Calculated properties

Q: What does PBEsol + non-self-consistent spin-orbit coupling on rescaled r²SCAN geometries give for a free-standing 1.09 nm diameter [100] nanowire of Pt2Si [I4/mmm] (24 atoms per repeat, as Pt16Si8, 300 K, current along the wire) (remark: not checked against measurements)?
A: The ballistic conductance is 6.56 G₀, the ballistic conductance per cross-sectional area is 0.544 ×10¹⁵ S/m², the ratio to the bulk's ballistic conductance per area is 1.13 and the ratio to the bulk's conductivity (at the same constant relaxation time) is 0.535.

Task: estimate the PBEsol on rescaled r²SCAN geometries result for a free-standing 0.49 nm diameter [010] nanowire of Cu3Al [Pmmn] (with the a axis shorter than b, 8 atoms per repeat, as Al2Cu6, 300 K, current along the wire) (remark: not checked against measurements; very sensitive to the Fermi level; run without spin, though it may be magnetic).
Answer: ballistic conductance 2.67 G₀, ballistic conductance per cross-sectional area 1.11 ×10¹⁵ S/m², ratio to the bulk's ballistic conductance per area 1.16 and ratio to the bulk's conductivity (at the same constant relaxation time) 1.13

Q: What does r2SCAN meta-GGA give for a freestanding 1.54-nm-diameter nanowire oriented along the [110] direction of niobium [Im3̄m] (48 atoms/cell, 300 K, I ∥ wire axis) (remark: not checked against measurements; magnetic here, unlike the bulk, perhaps spuriously; functionals differ widely on its moments; its moments gain little, and may vanish with more k-points)?
A: The ballistic conductance is 11.1 G₀, the ballistic conductance per cross-sectional area is 0.460 ×10¹⁵ S/m², the ratio to the bulk's ballistic conductance per area is 0.249, the ratio to the bulk's conductivity (at the same constant relaxation time) is 0.0737 and the share of the ballistic conductance in the better-conducting spin channel is 50 %.

Task: estimate the RPBE on rescaled r²SCAN geometries result for a freestanding 0.75-nm-diameter nanowire oriented along the [100] direction of intermetallic Os₂Al₃ [I4/mmm] (10 atoms/cell, cell formula Al₆Os₄, 300 K, I ∥ wire axis) (remark: not checked against measurements; functionals differ widely on its moments).
Answer: ballistic conductance (Fermi level shifted by -0.2 eV) 5.39 G₀, ballistic conductance (Fermi level shifted by -0.1 eV) 4.77 G₀, ballistic conductance (Fermi level shifted by +0.1 eV) 5.12 G₀ and ballistic conductance (Fermi level shifted by +0.2 eV) 5.00 G₀

Task: estimate the RPBE on rescaled r²SCAN geometries result for a freestanding 0.43-nm-diameter nanowire oriented along the [111] direction of hafnium nitride [Fm3̄m] (10 atoms/cell, cell formula Hf₅N₅, 300 K, I ∥ wire axis) (remark: not checked against measurements; gapped, so only thermal carriers conduct and the value is very unsure).
Answer: ballistic conductance 0.0018 G₀, ballistic conductance per cross-sectional area 0.0009 ×10¹⁵ S/m², ratio to the bulk's ballistic conductance per area 0.0008 and ratio to the bulk's conductivity (at the same constant relaxation time) 0.0001

Q: What does RPBE on rescaled r²SCAN geometries give for a free-standing 1.84 nm diameter [110] nanowire of TiN [Fm-3m] (84 atoms per repeat, as Ti42N42, 300 K, current along the wire) (remark: not checked against measurements; the k-mesh may miscount a channel)?
A: The ballistic conductance is 12.3 G₀, the ballistic conductance per cross-sectional area is 0.350 ×10¹⁵ S/m², the ratio to the bulk's ballistic conductance per area is 0.284, the ratio to the bulk's conductivity (at the same constant relaxation time) is 0.0988 and the share of the ballistic conductance in the majority spin channel is 51 %.